* body-centered cubic Mo, dilute-limit Pu incorporation: r²SCAN heat of solution of Pu on Mo's site 1.29 eV, heat of solution of Pu on Mo's site at saturation 1.29 eV, change of volume by one atom of Pu on Mo's site 4.5 Å³, binding energy of Pu on Mo's site with a vacancy 0.67 eV